Q: What does RPBE give for Ti diffusion along the coincidence interface of Ru(0001) with O-terminated α-quartz SiO2(0001) (commensurate 13:4 interface supercell, rotated 13.9°, SiO2 strained -0.9%/-0.9%) (remark: the same calculation in r2SCAN missed its lab check; an idealized interface; may depend on the cell's width; metastable, as the host can rebuild around the defect)?
A: The ΔE of the Ti interstitial or interstitialcy vs. the most stable Ti configuration there is 0.00 eV.